Calculated properties

amorphous Si3N4 with 4.3×10¹⁴ cm⁻² NH2 and 4.3×10¹⁴ cm⁻² NH, reaction N-H* + HfCl4 → N-HfCl3* + HCl at a full inhibitor layer of pivalic acid (bound by tBuCOOH + NH2* → C5H9O2* + NH3; 3.4 per nm²), less one molecule per cell,, 1.16 nm² cell; r²SCAN+rVV10 (remark: not checked against measurements; from a constrained structure, not a true saddle; its edge-sharing tetrahedra may be unusually reactive; one patch of a glass that a learned potential made; the slab has a lower form; the true top may be higher); transition-state energy (relative to the separated reactants): 0.49 eV; activation barrier (from the adsorbed state): 1.88 eV; shift of the transition-state energy by the inhibitor (inhibited less uninhibited surface, each at its best site): 1.78 eV
a-SiO2 (4.1 OH/nm²), reaction O-H* + Ru(chd)(CO)3 → O-Ru(CO)3(chd·H)* (Ru(chd)(CO)3 = tricarbonyl(1,3-cyclohexadiene)ruthenium) at a full inhibitor layer of trimethoxy(propyl)silane (bound by Si(nPr)(OMe)3 + H* → SiC5H13O2* + CH4O; 2.8 per nm²), less one molecule per cell,, 1.45 nm² cell; r²SCAN+rVV10 (remark: not checked against measurements; one patch of a glass that a learned potential made; the slab has a lower form); transition-state energy (relative to the separated reactants): 0.89 eV; activation barrier (from the adsorbed state): 1.60 eV; shift of the transition-state energy by the inhibitor (inhibited less uninhibited surface, each at its best site): 0.97 eV; reaction energy (from the separated reactants to the adsorbed products): 0.54 eV
clean Co(0001), reaction MoCl5 → MoCl4* + Cl* at a full inhibitor layer of acetic acid (bound by AcOH → C2H3O2* + ½ H2; 6.8 per nm²), 1.47 nm² cell; rev-vdW-DF2//r²SCAN+rVV10 (remark: not checked against measurements; from a constrained structure, not a true saddle; the inhibitors move aside, over an unknown barrier); transition-state energy (relative to the separated reactants): 0.52 eV
non-crystalline Zn2SiO4, reaction Zn-O + H2O → Zn-OH + H-O of one molecule with one Zn-O bond, at one 1.9 Å bond picked as typical, with the attacked Zn bonded to 4 O, and the leaving O to 1 Si and 2 Zn at angles of 113° and 119° to the bond; r²SCAN on r²SCAN+rVV10 geometries (remark: barely checked against measurements; a learned potential made the glass; other bonds change too; probably about 0.2 eV too low, to judge by coupled cluster on molecules; the search is unsure in glasses with a metal; the attacked bond doesn't fully break; includes a lasting rearrangement of the glass; a higher saddle may lie on the way); transition-state energy (relative to the free gas and the empty glass): 1.40 eV